Q: What does HSE give for ordered MgTe$_{0.5}$Se$_{0.5}$ in P3m1, No. 156?
A: The calculated least direct gap is 2.67 eV, the calculated band gap with spin-orbit coupling is 2.38 eV and the calculated least direct gap with spin-orbit coupling is 2.38 eV.

Task: estimate the r²SCAN result for Ca$_{2}$LaIn$_{3}$ in Cmmm, No. 65 (remark: metallic, and in good metals electrons carry most of the heat).
Answer: bulk over shear modulus 1.81, longitudinal sound speed 3.72 km/s, transverse sound speed 2.10 km/s, mean sound speed 2.33 km/s, Debye temperature 225 K and minimum lattice thermal conductivity 0.46 W/(m K)